compound, case, functional, remark, "standard deviation of the full EPR spectrum due to In, Ga and H hyperfine splittings [mT]", "rms width of the whole ESR spectrum from In, Ga and H hyperfine coupling with the dominant nucleus omitted [mT]", participation ratio (PR) of the spin density as a fraction of a roughly 170-atom cell
low-density a-InGaZnO4 (ρ = 4.75 g/cm³), "O vacancy holding one H (charge 0; as H on metal; the missing O was bonded to 3 In; nearest metals In at 2.2 Å, In at 2.3 Å, In at 2.4 Å, Zn at 3.2 Å and In at 3.7 Å)", LAK on r2SCAN geometries, not checked against measurements; a learned potential made the glass; it may ionize in a larger cell; this form is never the stable one in HSE06, 42.8, 19.7, 0.033